First-principles data

Crystal  Symmetry  Method  Electronic DOS in a window of about ±0.2 eV centered on the Fermi energy [states/eV per atom]  Fermi-surface average of v_F [10⁵ m/s]
Pd3Ag  Cmmm  HISS  0.668  4.706